Calculated properties

crystal; symmetry; system; observed; method; remark; result
PtSe2; R-3m; -; -; rVV10; -; lowest optical phonon at the zone centre (negative if imaginary) 157.7 cm⁻¹
CaMgVI6 (calcium magnesium vanadium iodide); No. 149; under biaxial strain of +2% in the (0001) plane; -; rVV10; -; lowest optical phonon at the zone centre (negative if imaginary) 41.72 cm⁻¹
W3MoS3Se5; P3m1; -2% biaxial strain in the (0001) plane; -; PET-OMAD-S+D3(BJ) (machine-learned potential); -; lowest optical phonon at the zone centre (negative if imaginary) 21.89 cm⁻¹
PbGeSi6; No. 8; -; -; DFT (r2SCAN); -; lowest optical phonon at the zone centre (negative if imaginary) 53.33 cm⁻¹
Ca2IrRhN2 (calcium iridium rhodium nitride); No. 47; keeping the Sr2IrRhN2 lattice; -; DFT (r2SCAN); -; lowest optical phonon at the zone centre (negative if imaginary) 55.49 cm⁻¹
Hf-Ni-Sn compound Hf2NiSn3; No. 166; keeping the Hf2NiAl3 lattice; -; DFT (r2SCAN); -; lowest optical phonon at the zone centre (negative if imaginary) -42.62 cm⁻¹
YAgSn2S4 (yttrium silver tin sulfide); No. 10; -1% uniaxial deformation along [001]; -; DFT-PBEsol; -; lowest optical phonon at the zone centre (negative if imaginary) -25.53 cm⁻¹
Hg4CdSe2Te3; Imm2; +0.5% biaxial strain in the (010) plane; -; PET-OMat-S (machine-learned potential); -; lowest optical phonon at the zone centre (negative if imaginary) 20.87 cm⁻¹
Ti2Rh; I4/mmm; -1.2% biaxial strain in the (001) plane; -; DFT-PBEsol; -; lowest optical phonon at the zone centre (negative if imaginary) 181.5 cm⁻¹
trigonal Se; P3121; -2.25% biaxial strain in the (10-10) plane, other dimensions held; -; HSE06+D3; -; lowest optical phonon at the zone centre (negative if imaginary) 95.08 cm⁻¹
MoWSi2C4; No. 156; -; -; PET-OMAD-S (machine-learned potential); -; lowest optical phonon at the zone centre (negative if imaginary) 98.88 cm⁻¹
Ba2TlSbO6; I4/m; -; -; PET-OMAD-S (machine-learned potential); -; lowest optical phonon at the zone centre (negative if imaginary) 28.68 cm⁻¹
BeZn4S4Te; No. 160; -3.6% uniaxial deformation along [11-20]; -; DFT-PBEsol; -; lowest optical phonon at the zone centre (negative if imaginary) 33.56 cm⁻¹
K2BaCd2O4 (potassium barium cadmium oxide); No. 12; -; -; hybrid DFT (HSE06); -; lowest optical phonon at the zone centre (negative if imaginary) 69.87 cm⁻¹
Zr2MoAu; Fm-3m; -; -; PET-OMat-S (machine-learned potential); -; lowest optical phonon at the zone centre (negative if imaginary) 124.3 cm⁻¹
KRhSe2 (potassium rhodium selenide); No. 160; +3% biaxial strain parallel to (0001), zero out-of-plane strain; -; PET-OMAD-S (machine-learned potential); -; lowest optical phonon at the zone centre (negative if imaginary) 89.02 cm⁻¹
MgCd2AsClI2; No. 6; keeping the MgZn2AsClI2 lattice; -; DFT (r2SCAN); -; "lowest optical phonon at the zone centre (negative if imaginary) 16.01 cm⁻¹; mean electronic relative permittivity 5.016; long-wavelength refractive index (mean over directions) 2.240"
FeBi2; Pnnm; -; -; DFT-PBEsol; doubtful: it relaxed to a cell whose proportions differ from the given one's by over 8%; lowest optical phonon at the zone centre (negative if imaginary) 65.91 cm⁻¹
rubidium hexachloroplumbate; No. 164; keeping the Cs2PbCl6 lattice; -; DFT-PBEsol; -; lowest optical phonon at the zone centre (negative if imaginary) -25.08 cm⁻¹
BeCd3Se2Te2; No. 25; -; -; DFT (r2SCAN); -; lowest optical phonon at the zone centre (negative if imaginary) 29.76 cm⁻¹
Hf-W compound HfW; No. 129; -; -; DFT-PBEsol; -; "lowest optical phonon at the zone centre (negative if imaginary) 95.96 cm⁻¹; resistivity from phonons at 300 K (in the basal plane) 30.63 μΩ cm; resistivity from phonons at 300 K (along c) 62.28 μΩ cm; electron-phonon coupling constant λ 1.077; electrons' mean free path at 300 K 2.476 nm"
copper indium sulfide; No. 31; -; CuInS2 (chalcopyrite, I-42d): thermal conductivity = 0.037 W/(cm K); DFT-PBEsol; -; "lowest optical phonon at the zone centre (negative if imaginary) 52.65 cm⁻¹; mean lattice thermal conductivity at 300 K 5.756 W/(m K); mean lattice thermal conductivity at 300 K with a single isotope of each element 5.779 W/(m K)"
CuGeP2; I-42d; -; -; PET-OMat-S (machine-learned potential); -; lowest optical phonon at the zone centre (negative if imaginary) 96.27 cm⁻¹
Al3NP2; No. 156; -; -; optB88-vdW; -; lowest optical phonon at the zone centre (negative if imaginary) 92.91 cm⁻¹